DFT results

When orthorhombic LaRhS3 in No. 62 is calculated with r2SCAN+rVV10, the crystallographic density D_x is 5.80 g/cm3, the signed distance to the hull of all other phases (positive above) is 2 meV/atom and the cohesive energy E_c is 5.45 eV/atom.